{"formula": "Pt2NiZn", "sg": "I4/mmm, #139", "xc": "r2SCAN+SOC", "magnetic moment [μB/atom]": 0.33}